formula; space group; case; functional; result
(11-20)-oriented GaMgNiSr surface; R3m; 8.5 Å film; MS-PBEl; N(E) within ~0.2 eV of EF 0.690 states/eV per atom
ordered Sn0.25Si0.75; C2/m; -; r2SCAN; "unit-cell parameter a 15.11 Å; cell parameter along the b axis 3.974 Å; cell parameter along the c axis 6.999 Å; β angle of the conventional unit cell 117.5 °"